Simulation summary

GFN1-xTB (tight binding) run on ordered Sn0.3Ge0.4Si0.3 [Cm], +0.8% biaxial strain in the (100) plane finished: mean atomic volume = 26.1 Å³/atom